According to AM05, TaLaMg₂O₆ [R3̄] has an electron effective mass of 1.39 m0.
According to r²SCAN+D3(BJ), C₁₀H₄As₂S₂ [P2₁/c] has a density of states within about 0.4 eV of the Fermi energy of 0.100 states/eV per atom.
According to r2SCAN, AgLuO₂ [P6₃/mmc] has an atomic volume of 15.7 A^3/atom.
At the r2SCAN level, Ag3AsO4 [P-43n] (at 6 GPa) shows a density of states within about 0.4 eV of the Fermi energy of 0.249 states/eV per atom.